{"compound": "WMoS₂Te₂", "space_group": "Cm", "system": "two-dimensional crystal, 1 ML", "method": "rev-vdW-DF2", "orientationally averaged effective hole mass (harmonic average) [mₑ]": 0.579}
{"compound": "PtTe", "space_group": "R3̄m", "system": "Sb_Te, Sb doping level: 7.14%", "method": "rSCAN", "density of states within about 0.4 eV of the Fermi energy [states/eV per atom]": 0.432}
{"compound": "LiYHfZr", "space_group": "P3m1", "system": "Liᵢ×, 36-atom host supercell", "method": "DFT (PBE)", "remark": "doubtful: the cells may differ in a second way, such as a distortion that only some of them made, so their differences needn't come from the stated change", "density of states within about 0.4 eV of the Fermi energy [states/eV per atom]": 1.023}
{"compound": "TiNiSi₄", "space_group": "R3̄m", "method": "SevenNet-l3i5 (machine-learned potential)", "C44 [GPa]": 64.70, "Hill-averaged Poisson ratio": 0.361, "aggregate compressional wave velocity V_P [km/s]": 6.318, "polycrystalline transverse sound velocity [km/s]": 2.946, "Debye characteristic temperature from elastic data [K]": 400.1}
{"compound": "InGa₃N₄", "space_group": "P3m1", "system": "V_N× (site 1 of 4), relative to the pure elements, supercell of 32 atoms", "method": "SevenNet-0 (machine-learned potential)", "defect formation energy [eV]": 3.63}
{"compound": "TiWSi4", "space_group": "F222", "system": "(110) surface, 4.0 Å film", "method": "DFT (PBEsol)", "workfunction [eV]": 4.22}
{"compound": "AsFe₂SbO₆", "space_group": "R3m", "system": "Hᵢ×, 30-atom host supercell", "method": "DFT (PBE)", "maximum atomic displacement in the host lattice [Å]": 0.277}
{"compound": "Hf₃ZnN", "space_group": "Cmcm", "system": "C_N, 1 of 6 replaced", "method": "DFT (r2SCAN)", "density of states within about 0.4 eV of the Fermi energy [states/eV per atom]": 0.536}
{"compound": "lead monosulfide", "space_group": "P6₃mc", "system": "(112̄0) surface, thickness t = 4.1 Å", "method": "DFT (r2SCAN)", "E_vac − E_VBM [eV]": 5.03, "experimental value": "PbS (Fm-3m): ionisation energy 5 eV (photoemission threshold)"}
{"compound": "wurtzite CdTe", "space_group": "P63mc", "system": "(10-10) surface, 15.9 Å film", "method": "PBE+D3(BJ)", "EA [eV]": 4.05, "experimental value": "CdTe (zinc blende, F-43m): electron affinity 4.28 eV (300 K)"}
{"compound": "vacancy-ordered double perovskite Rb₂WCl₆", "space_group": "Fm3̄m", "system": "V_Rb×, relative to the pure elements, supercell of 36 atoms", "method": "DFT (r2SCAN)", "defect formation energy [eV]": 3.11}
{"compound": "TiCrB₄", "space_group": "P6/mmm", "system": "Mg_Ti, 1 of 4 replaced", "method": "DFT (r2SCAN)", "substitution energy E_sub [eV]": 3.10}
{"compound": "3C-carborundum", "system": "(110) surface, film thickness: 10.9 Å, termination: H", "method": "HSE06@PBE", "calculated band gap [eV]": 2.76, "experimental value": "bulk SiC (β (cubic, diamond-type), F-43m): band gap 2.2 eV"}
{"compound": "Nb2MoN3", "space_group": "Cmcm", "system": "neutral Nb vacancy, 36-atom cell, from the pure elements", "method": "DFT (PBE)", "remark": "doubtful: it includes the strain energy of another functional's geometry", "defect formation energy [eV]": 0.44}
{"compound": "InGaAlP3", "space_group": "Imm2", "system": "(010) surface, 7.9 Å film", "method": "DFT (PBEsol)", "E_surf [J m-2]": 0.82}
{"compound": "Al₅PAs₄", "space_group": "I4̄", "system": "V_Al× (next to 4 As), 30-atom host supercell", "method": "DFT (PBEsol)", "remark": "doubtful: the moment doesn't fit the electron count, so bands are partly filled on this k-mesh", "total magnetization of the cell [μ_B]": 1.296, "maximum local spin moment [μ_B]": 0.085}